Computed values

monoclinic HfO2 (space group P21/c), Sc on Hf's site next to Y on Hf's site, charge -1, spin 1/2, about C1 symmetry, nucleus: O with 2 Hf at 2.02 to 2.04 Å and 1 Y at 2.29 Å, 2.7 Å from the atom with the most spin / r²SCAN on HSE06 geometries (remark: this charge is never the stable one; in a test radical the isotropic part was over 25% off the all-electron value) / ¹⁷O isotropic hyperfine coupling constant -13.3 MHz / ¹⁷O anisotropic hfi parameter (A∥ − a)/2 -13.3 MHz
orthorhombic (Pca2_1) Hf0.5Zr0.5O2(001) ferroelectric capacitor with Ti-terminated TiN(111) electrodes at zero bias, 8 cation planes thick, ordered alloy, rock-salt TiN strained to fit the film, abrupt single-domain model, polarization counted from cubic fluorite, with Mo in place of the metal of the electrode's first plane at its top interface, polarized away from the top interface, at the interface that the polarization points toward / r²SCAN+rVV10 (remark: not checked against measurements; the film became distorted at an interface; the film reconstructed here) / height of the first electrode layer above the film's outermost cations 2.64 Å / electrode rumpling (first atomic layer) 0.22 Å / areal charge density σ of the nearer electrode half from Bader analysis 5.62 e/nm² / ⟨q_Bader⟩ of the film's outermost O atoms -1.41 e / greatest out-of-plane protrusion of the film's O atoms past its interfacial cation layer 1.57 Å
Mo (space group Im-3m), ordered alloy with Ni on 1 of 16 Mo sites, Mo15Ni (Pm-3m), neutral cell, [100] uniaxial tension with lateral and shear stresses relaxed / GGA-PBEsol (remark: not checked against measurements; earlier instabilities weren't tested) / ideal tensile strength (ITS, first local maximum in true stress) 23.9 GPa / ε_eng at peak tensile stress 11.2 % / Δσ_ideal/σ_ideal(pure host) -20.7 %
the transition state of the gas-phase protolysis WO2Cl2 + HN(CH3)2 → WO2(N(CH3)2)Cl + HCl, singlet path / ωB97X-D3(BJ) / r_H–Cl (forming bond) 1.41 Å / Mayer's bond order for the nascent hydrogen-chlorine bond 0.72